Simulation summary

compound  symmetry  method  computed Eg [eV]
O12Pb2PtSn3  Cmmm, No. 65  r²SCAN+rVV10  0.22
Al4C4Hf  P-3m1, No. 164  HSE  0.44
TlIn4Al6IrO18  P312  r²SCANh  1.90
Zn8Ga4TaSb3N16  P1  HSEsol  2.53